Computed values

Calculations on Au2 O5 Pb1 (P-1) with r2SCAN+rVV10 yield a net spin moment of 0.00 μB per atom.

Calculations on Li1 Mg1 P1 (P6_3mc) with r2SCAN yield a net spin moment of 0.00 μB per atom.

Calculations on Ta8Fe16Zn3Ge5 (P4/mmm) with r2SCAN yield a net spin moment of 0.00 μB per atom.

Calculations on Bi1 Hf1 In1 Se1 (Cm) with r2SCAN+rVV10 yield a net spin moment of 0.00 μB per atom.

With r2SCAN+rVV10, we obtain for silicon tetrafluoride (SiF4) (I-43m) a net spin moment of 0.00 μB per atom.

Calculations on Sb1 Ta1 Te6 V1 (P-1) with r2SCAN+rVV10 (remark: the magnetic order is undecided) yield a net spin moment of 0.22 μB per atom.

With r2SCAN, we obtain for Pd3S (Cmcm) a net spin moment of 0.00 μB per atom.

With r2SCAN, we obtain for Ga2 Mn1 Si3 (Pmm2) a net spin moment of 0.05 μB per atom.